DFT results

## C5N4 [R3c]
rVV10 results
remark: without LO-TO splitting
top optical phonon: 2284 cm-1

## 211 MAX phase Ta2AlC, biaxially strained by -1.2% in the (10-10) plane
r2SCAN results
lattice constant c: 13.76 Å
density: 11.85 g/cm³
mean distance to the nearest neighbour: 2.329 Å
shortest distance from Ta to its first shell of neighbours: 2.166 Å
longest distance from Ta to its first shell of neighbours: 2.179 Å
strain normal to the (10-10) plane: 0.911 %
experimental value: unstrained Ta2AlC (MAX phase, P63/mmc): a = 3.07, c = 13.8 Å; unstrained Ta2AlC (P63/mmc): density = 11.46 g/cm³

## orthorhombic ordered AlAs0.25Sb0.75 [No. 25]
TASK results
remark: doubtful
hole mass (harmonic mean over directions): 0.256 m_e

## tetragonal ordered ZnGe0.5Si0.5Sb2 [No. 82]
r2SCAN results
mean electron mass: 0.14 m_e

## cubic TaRhAgCu [No. 216]
OFR2 results
density of states within about 0.2 eV of the Fermi level: 0.921 states/eV per atom
mean Fermi velocity: 2.745 10⁵ m/s

## Cs2CN2 [C2/m]
r2SCAN results
energy of formation: -0.61 eV/atom

## hexagonal ZrTiCSe [No. 187]
r2SCAN results
resistivity from phonons at 300 K (in the basal plane): 19.33 μΩ cm
resistivity from phonons at 300 K (along c): 37.43 μΩ cm
electron-phonon coupling constant λ: 0.152
electrons' mean free path at 300 K: 16.33 nm

## tetragonal Hf2Co [No. 140]
PBEsol results
volume: 17.3 Å³/atom

## tetragonal KAlS2 [No. 119]
rSCAN results
remark: doubtful: it includes the strain energy of another functional's geometry
energy of formation: -1.46 eV/atom

## CuF3 [C2/m]
rVV10 results
net moment: 0.50 μB/atom

## Fe3Si [Fm-3m], -2.4% uniaxial strain along [110]
HSE06 results
net moment: 2.04 μB/atom
experimental value: unstrained Fe3Si (D0_3, Fm-3m): saturation moment per atom = 1.27 μB (6.5 K, bulk, prepared at 800 C)

## Mg3SnSe4 [I-42m]
rMS-RPBEl results
remark: doubtful
mean electron mass: 0.62 m_e